First-principles data

Compound	Space group	System	Theory	Result
Hf2ZrTiSi4	Pm, monoclinic	(001) plane strained biaxially by +4.5%, remaining dimensions unchanged	DFT-r2SCAN	mean nearest-neighbour distance 2.642 Å; shortest bond length from Ti to its first coordination sphere 2.692 Å; maximum first-shell Ti–neighbour separation r_max 2.895 Å
Ti2GeSi	P4/mmm, tetragonal	P = 8 GPa	DFT-PBE	DOS near E_F (about ±0.2 eV) 0.581 states/eV per atom